Calculated properties

| formula | symmetry | system | theory | remark | result |
|---|---|---|---|---|---|
| Cl/Si0.5Ge0.5(100)-(2×1) with two Cl per dimer, one on each atom | - | C atom (bonded to H, N and C; one of 2 alike) of intact adsorbed pyridine, at a coverage of 0.82/nm² | PBEsol ΔSCF on r2SCAN+rVV10 geometries | one random arrangement of the alloy; a bond of the surface opens; less sure, as electrons probably drifted into a level that the hole pulls down | core-level C 1s binding energy (from the vacuum level of the adsorbate-free surface, calibrated to one measured line) 291.79 eV |
| oxygen vacancy near the a-La2O3/a-SiO2 interface | - | 1.2 Å into the amorphous SiO2 from interface 1, total charge 0, reaction: Si-Si + H2O → Si-OH + H-Si | HISS | one path at one site in one model; not checked against measurements | energy of the final state relative to the neutral site alone and H2O in the gas -1.78 eV |
| β-Si3N4(0001) with surface group densities of 6.0 nm⁻² for NH2 and 6.0 nm⁻² for NH | - | etch step (*N)2(*NH)TiF + HF(g) → (*N)2TiF2···*NH2 (HF adding across the Ti-N back bond (to *NH); Ti in place of the reacting Si atom), 1.50 nm² slab model | HSE06-D3(BJ)//r2SCAN+rVV10 with a ωB97M-V cluster correction | not checked against measurements | adsorption energy before reaction (negative if bound) -0.70 eV; reaction energy (from the separated reactants to the product) -0.92 eV |
| manganese substituting for Al at the Σ11 (113)[1-10] symmetric tilt grain boundary in L1₂ Al3Sc | - | solute coverage 0.9 atoms/nm² | PBEsol | not checked against measurements; the functionals disagree on the sign | segregation energy from the same sort of site in bulk Al3Sc (negative if bound) (most stable site) 0.06 eV |
| rhombohedral LaAlO3 | R-3c | Hf on Al's site next to N on O's site, charge +2, C1 symmetry, local vibrational mode: the only one found about its light atoms | HSE06 at r2SCAN's lattice | its lab check passed, but had no case like this | harmonic wavenumber 947 cm-1 |
| a C dangling bond (backed by three Si) near the interface of SiO2 on the polar faces of 4H-SiC | - | 0.8 Å into the 4H-SiC from interface 2, the C face, (000-1), of 4H-SiC against SiO2, total charge 0, reaction: C-H + H2O → C-OH + H2 | r2SCAN+rVV10 + transition-state theory with a kT/h prefactor | one path at one site in one model; a lower spin state wasn't relaxed; not checked against measurements | log10 of the zero-point-corrected forward rate per second (at 125 °C) -60.0; log10 of the zero-point-corrected forward rate per second (at 400 °C) -30.0; log10 of the zero-point-corrected reverse rate per second (at 125 °C) -34.8; log10 of the zero-point-corrected reverse rate per second (at 400 °C) -15.1 |
| N loss from HCN* to give CH* and N* on the Si-terminated (112) facet of tetragonal-phase WSi2 already covered by 12.1 N adatoms per nm² | - | lateral cell area: 1.24 nm² | harmonic transition-state theory on r2SCAN+rVV10//rev-vdW-DF2 | the same calculation in rev-vdW-DF2 missed its lab check on clean surfaces' barriers; the surface itself rearranges; the layer rearranges into a lower form than its reference; the layer has a lower arrangement that the search missed; the barrier may be too high, as the path starts above the reactants' lowest state; the saddle has no imaginary mode on a rigid slab; counts from the reactant's rearranged layer; the top may be too high, as its layer is in a higher form than the reactant's; may include a further rebuilding of the surface; a lower path, on which other bonds change too, may exist; the barrier may be too low, as DFT didn't follow the whole path | log10 of the forward rate constant in s⁻¹ (200 °C) -7.6; log10 of the forward rate constant in s⁻¹ (300 °C) -4.0; log10 of the forward rate constant in s⁻¹ (400 °C) -1.5 |
| Aurivillius-phase SrBi2Ta2O9 | Cmc21 | La on Bi's site | HSE06 | less sure for a partly filled d or f shell; the carriers may be the host's own; a charge may not be stable; the host's gap is unsure | transition level above valence band (+4/+2) 0.99 eV; transition level below conduction band (+4/+2) 2.76 eV; transition level above valence band (+2/0) 1.00 eV; transition level below conduction band (+2/0) 2.76 eV |
| interface-adjacent H interstitial in the Al2O3/Al0.25Ga0.75N(0001) heterostructure | - | 5.0 Å into the Al0.25Ga0.75N from interface 2, the N face, (000-1), of Al0.25Ga0.75N against Al2O3, bonded to 1 N at charge +1, bonded to 1 Al + 2 Ga at charge -1 | r2SCAN | one site in one model; a metastable level in HSE06; the same calculation in HSE06 missed its lab check | transition level above valence band of Al0.25Ga0.75N (0/-1) 1.55 eV |
| clean (111) surface of silver | - | band of the rock of CH3 bonded to Si (mixed with the antisymmetric Si-C stretch of CH3 bonded to Si; the 2nd highest in wavenumber of 3 such; 2 modes per cell) at the reacting site after the step SiMe3(NMe2) → SiMe3* + NMe2*, A_cell = 1.2 nm² | r2SCAN+rVV10 | the product may have lower forms | share of the named motion in the band 67 % |
| amorphous In-Zn-O with In:Zn = 1:2 | - | O atom (bonded to 2 In and 2 Zn; 3.05 Å from the defect) at interstitial H (charge -1; as a hydroxyl; nearest metals Zn at 2.4 Å, Zn at 2.5 Å, In at 2.9 Å, Zn at 3.0 Å and In at 3.1 Å) | LAK on r2SCAN geometries | such values missed their lab check; a learned potential made the glass; it may ionize in a larger cell; metals trap two of the electrons, and in HSE06 such forms are almost never as stable as charge +1; includes a lasting rearrangement of the glass | quadrupole coupling C_Q of ¹⁷O -2.44 MHz |
| amorphous InGaZnO4 with 6.9 OH/nm² | - | band of the O-H stretch of hydrogen-bonded OH bonded to Ga and In (one mode per cell) at the reacting site after the step O-H* + HfCl4 → O-HfCl3* + HCl, A_cell = 1.2 nm² | PBEsol | such values missed their lab check in r2SCAN+rVV10; one small patch, and a learned potential made the glass; the product may have lower forms | harmonic wavenumber 2978 cm-1 |
| α-cristobalite SiO2(101) surface with 4.9 single silanol groups per nm² | - | band of the O-H stretch of weakly hydrogen-bonded OH bonded to Si (the lower in wavenumber of 2 such; 2 modes per cell) at the reacting site before the step O-H* + SiMe3(NMe2) → O-SiMe3* + HNMe2, A_cell = 1.6 nm² | PBEsol | such values missed their lab check in r2SCAN+rVV10 | harmonic wavenumber (intensity-weighted mean) 3492 cm-1 |
| amorphous In-Ga-Zn oxide (In:Ga:Zn = 5:1:6) | - | H atom (of a hydroxyl; nearest O at 0.973 and 2.23 Å; its O has In at 2.17 Å (which has 5 O), Zn at 2.25 Å (5 O), In at 2.37 Å (5 O)) at an O vacancy holding two H (charge +2; as one H on metal and a hydroxyl; the missing O was bonded to 1 In and 2 Zn; nearest metals Zn at 1.9 Å, Zn at 2.0 Å, In at 2.2 Å, Zn at 2.7 Å and Zn at 3.1 Å) | LAK on r2SCAN geometries | such values missed their lab check, which had only other elements; a learned potential made the glass | quadrupole coupling C_Q of ²H 0.277 MHz; field-gradient asymmetry η 0.06 |
| hydroxylated α-Al2O3(0001), with 15.3 bridging OH per nm² | - | reaction O-H* + (O)2HfCl2* → (O)3HfCl* + HCl (later ligand exchange; following O-H* + HfCl4 → O-HfCl3* + HCl and then O-H* + O-HfCl3* → (O)2HfCl2* + HCl; the grafted Hf is bonded to two O and one OH of the surface), 1.37 nm² cell | r2SCAN+rVV10 | this method missed its lab check on barriers; a lower path may exist; may be largely strain; the saddle may be that of another motion | activation barrier 2.03 eV; reverse barrier (from an intermediate) 0.08 eV |
| silicon (001)-2x1 passivated with hydrogen except at the sites involved | - | reaction Ga(CH3)2* + H* → GaCH3* + CH4(g) (elimination from an adsorbed fragment; the group's CH3 leaves with the other site's H, and its Ga atom bonds to that site) at neighbouring atoms of two dimers in one row (Si-Ga(CH3)2 and Si-H), lateral cell size 2.36 nm² | transition-state theory on HSE06-D3(BJ)//r2SCAN+rVV10 | not checked against measurements | log10 of the rate constant of crossing the barrier in s⁻¹ (400 °C) -1.8; log10 of the rate constant of crossing the barrier in s⁻¹ (600 °C) 1.4; log10 of the rate constant of crossing the barrier in s⁻¹ (800 °C) 3.5; log10 of the rate constant of crossing the barrier in s⁻¹ (1000 °C) 4.9 |
| wurtzite AlN | - | cobalt-for-aluminum substitution, +2 charge state, 1 × 10²⁰ defects per cm³, excluding phonon scattering by free carriers | r2SCAN + T-matrix and Boltzmann transport | this method missed its lab check on dopants that give free carriers; the defect's scattering is probably a little low | mean phonon-defect scattering rate (2 THz) 0.32 ns⁻¹; mean phonon-defect scattering rate (3 THz) 2.0 ns⁻¹; mean phonon-defect scattering rate (4 THz) 8.7 ns⁻¹; mean phonon-defect scattering rate (6 THz) 130 ns⁻¹; mean phonon-defect scattering rate (8 THz) 100 ns⁻¹; mean phonon-defect scattering rate (12 THz) 150 ns⁻¹ |
| single Mn atom adsorbed at an A-type, square-microfaceted step of Cu(111) | - | - | PBEsol | - | energy at the step's foot relative to the terrace -0.714 eV |
| hexagonal MoC | #187 | sodium diffusing by the vacancy mechanism, substituting for Mo, as a complex with a vacant Mo site | r2SCAN | - | Bader charge of Na (in the lowest state) 0.78 e; magnetic moment of Na (in the lowest state) 0 μB; relaxation volume (in the lowest state) -1.7 Å³; shortest Na-C distance (in the lowest state) 2.40 Å; shortest Na-Mo distance (in the lowest state) 2.66 Å |
| H_i in a-In-Sn-Zn-O (In:Sn:Zn = 1:1:1) | - | averaged over O sites coordinated by 2 In, 1 Sn and 1 Zn | r2SCAN | a learned potential made the glass; not checked against measurements | energy relative to the average O site (charge +1) 0.11 eV |
| molybdenum interstitial in amorphous GeS2 | - | total cell charge +3, mean over cells of the lowest-energy site | r2SCAN | this method missed its lab check; a learned potential made the glass; the guest binds to a flaw of the glass in some cells | distance from Mo to its nearest atom 2.26 Å |
| Ta(NtBu)(NEt2)3 adsorbed on hydroxylated rutile SnO2(110), with 4.7 terminal OH and 4.7 bridging OH per nm² | - | molecularly adsorbed at 0.58 per nm² | r2SCAN+rVV10 | the gap nearly closes, so it's sensitive to the cell and method; at best metastable, as a reacted form is lower in r2SCAN+rVV10 | net Bader charge on the adsorbate 0.09 e; vacuum level shift on adsorption -0.17 eV |
| RuSi | Pm-3m | in compression along [111], other stresses relaxed | PBEsol | past the first instability in r2SCAN | true compressive stress (at 12% compressive strain) 75.6 GPa; true compressive stress (at 14% compressive strain) 101.7 GPa; true compressive stress (at 16% compressive strain) 132.6 GPa; true compressive stress (at 18% compressive strain) 168.7 GPa; true compressive stress (at 20% compressive strain) 209.9 GPa; true compressive stress (at 22% compressive strain) 255.2 GPa |
| monoclinic ZrO2 | P21/c | C on O's site next to Ca on Zr's site, charge -1, at a 3-fold site of O, C1 symmetry, local vibrational mode: the only one, mainly a stretch of O-C | HSE06 at r2SCAN's lattice | its lab check passed, but had no case like this | harmonic wavenumber 957 cm-1 |